Task: estimate the vdW-DF result for the (001) facet of cubic V (vanadium) (#227) (8.0 Å film).
Answer: density of states within about 0.2 eV of the Fermi level 1.208 states/eV per atom

Q: What does r2SCAN give for monoclinic Pd2Zn3Al2 (#12)?
A: The formation energy is -0.49 eV/atom.

Q: What does r²SCAN+SOC give for Ta-site W (W_Ta) (site 2 of 3) in trigonal Ta3Nb2V2N7 (#156) (8.33% W)?
A: The theoretical gap between filled and empty levels is 0.000 eV.

Task: estimate the r2SCAN result for MgBe3Po4 (P-43m).
Answer: bulk modulus 45 GPa

Task: estimate the PBEsol result for neutral antisite Sr on the Sb sublattice (SrSb) (3-fold site) in orthorhombic Sr3Pd4Sb4 (#47) (33-atom cell).
Answer: density of states within about 0.4 eV of the Fermi level 0.356 states/eV per atom

Task: estimate the PBEsol+D3(BJ) result for the orthorhombic CsAgSe4(010) surface (#19) (8.9 Å film) (remark: doubtful: it includes the strain energy of another functional's geometry).
Answer: surface energy 0.56 J/m2

Q: What does r²SCAN+D3(BJ) give for S-site P (PS) (site 2 of 2) in trigonal HfSn4S2Se8 (#156) (12.5% P)?
A: The net spin moment of the cell is 1 μB and the largest spin moment on one atom is 0.407 μB.

Q: What does HSE06 give for the neutral Zn vacancy (VZn) (next to 6 Ga and 4 Zn) in monoclinic LaZn5Ga7 (#5) (26-atom cell, from the pure elements) (remark: doubtful: it includes the strain energy of another functional's geometry)?
A: The formation energy is -0.16 eV.

Task: estimate the PBEsol result for the arsenopyrite-type iridium pernitride(001) surface (4.6 Å film).
Answer: work function 4.50 eV

Task: estimate the HISS+SOC result for a thin film exposing the (010) face of ScAlO3 (scandium aluminate) (about 8 Å thick (on the ordered crystal's own axes), with In for the outermost Sc).
Answer: theoretical smallest direct gap 3.939 eV

Task: estimate the HSE06 result for tetragonal Ba2NiN2 (#139).
Answer: theoretical band gap 1.46 eV

Q: What does PBEsol give for orthorhombic K7NbAs4 (#31)?
A: The formation energy is -0.45 eV/atom.